crystal & space group & case & functional & result \\
\hline
HfZr3O8 & P422 & - & hybrid DFT (HSE06) & calculated minimum direct band gap 5.585 eV; median optical excitation energy 10.38 eV \\
CsLiZrF$_6$ & P312 & biaxially strained by -1.5% in the (0001) plane & hybrid DFT (HSE06) & calculated minimum direct band gap 9.190 eV; hole effective mass (harmonic mean over directions) 2.089 m0; strain energy 1.899 meV atom⁻¹; mean in-plane stress (negative in compression) -0.805 GPa \\
Cs$_2$RbIrO$_6$ & Fm-3m & - & DFT-PBEsol & calculated minimum direct band gap 0.571 eV \\
LiAlO$_2$ & P6$_3$/mmc & at a pressure of 8 GPa & M05-2X & calculated minimum direct band gap 8.924 eV \\